## tBuCOOH adsorbed on hydroxylated monoclinic HfO2(-111), with 2.3 terminal OH and 2.3 bridging OH per nm², coverage 0.76 per nm², reacted: split into C5H9O2 (on Hf) and H (on O), 1 O-H bond opened
r2SCAN+rVV10 results
remark: not checked against measurements; other products may be lower
reactive adsorption energy from the gas (negative if exothermic): -2.67 eV